Calculations on KGaPH (space group P3m1) with TASK (remark: doubtful) yield a direction-averaged hole mass m_h (harmonic mean) of 0.299 m_e.